Task: estimate the RPBE//rev-vdW-DF2 result for the step MoOCl4* + B* → MoOCl3* + BCl* on Mo(110) with a preadsorbed B coverage of 23.2 nm⁻² (periodic surface cell of 1.12 square nanometres) (remark: the barrier may be too high, as the path starts above the reactants' lowest state; DFT didn't follow the whole path).
Answer: reverse activation barrier from the separately adsorbed products 2.84 eV